Simulation summary

| Formula | Case | Method | Remark | ΔE_ads of the pre-reaction complex (negative when bound) [eV] | net energy change from isolated reactants to isolated products [eV] | Final-state energy with the by-product desorbed, referenced to the isolated reactants (best site found) [eV] | net energy change for adsorption plus surface reaction, starting from separated reactants and excluding product desorption [eV] | E_des of the gas-phase product [eV] |
|---|---|---|---|---|---|---|---|---|
| (101) face of α-cristobalite (SiO2) bearing 4.9 single silanols (≡Si–OH) per square nanometre | reaction Ge-O-H* + InMe3 → Ge-O-InMe2* + CH4 (next cycle's ligand exchange; following O-H* + GeCl4 → O-GeCl3* + HCl and then O-GeCl3* + H2O → O-GeCl2(OH)* + HCl and then O-GeCl2(OH)* + H2O → O-GeCl(OH)2* + HCl and then O-GeCl(OH)2* + H2O → O-Ge(OH)3* + HCl; the grafted Ge is bonded to one O of the surface), computational cell spanning 1.63 nm^2 | HSE06-D3(BJ)//r2SCAN+rVV10 | not checked against measurements | -0.90 | -1.58 | -1.76 | -1.71 | 0.13 |